We ran r2SCAN on KSb2(PO4)(SO4)2 (P-1) and found that its average electron effective mass is 1.70 m_e.
We ran r2SCAN on ZnIr2S4 (Fd-3m) and found that its average electron effective mass is 0.48 m_e.
We ran r²SCAN+rVV10 on K3Sc2USe6 (C2/m) and found that its average electron effective mass is 0.72 m_e.
We ran r2SCAN on DyBi2O4I (P4/mmm) and found that its average electron effective mass is 0.24 m_e.
When NaMgSbS3 (P21/m) is calculated with r²SCAN+rVV10, the average electron effective mass is 0.44 m_e.
We ran r2SCAN on HfTi2O6 (C2/m) and found that its average electron effective mass is 1.50 m_e.
We ran r²SCAN+rVV10 on Rb3K3MgBr8 (R-3m) and found that its average electron effective mass is 0.43 m_e.
We ran r²SCAN+rVV10 on RbBi2Cl7 (Cmmm) and found that its average electron effective mass is 0.27 m_e.
We ran r²SCAN+rVV10 on RbCaInBr6 (P-31c) and found that its average electron effective mass is 0.96 m_e.
We ran r²SCAN+rVV10 on CsRb2TeF (P4/mmm) and found that its average electron effective mass is 0.30 m_e.
We ran r2SCAN on CuSeF6 (P-1) and found that its average electron effective mass is 1.50 m_e.
We ran HSE06 + spin-orbit coupling on CdIn2SnAs4 (I-42m) and found that its average electron effective mass is 0.03 m_e.
When scandium(III) selenide (P21/m) is calculated with r²SCAN+rVV10, the average electron effective mass is 0.92 m_e.
We ran r2SCAN on LiPaAsN (P4/nmm) and found that its average electron effective mass is 0.95 m_e.
We ran r²SCAN+U+rVV10 on Ni(NH3)4(NO2)2 (C2/m) and found that its average electron effective mass is 6.20 m_e.
When Sr4Ga(CN2)N3 (P21/c) is calculated with r2SCAN, the average electron effective mass is 0.67 m_e.